First-principles data

Calculations on the aqueous [Co(C6H5N3)(OH)(H2O)4]²⁺ ion (octahedral, singlet, ligand bound by 1 ring N, protonated at ring N; ligand, in any protonation state: benzotriazole) with B3LYP-D4/C-PCM with 12 explicit outer waters yield a mean bond length from Co to the ligand's ring N of 1.921 Å, a mean bond length from Co to hydroxide of 1.854 Å, a mean bond length from Co to water of 1.944 Å, a number of hydrogen bonds donated to the outer waters of 10 and a number of hydrogen bonds accepted from the outer waters of 2.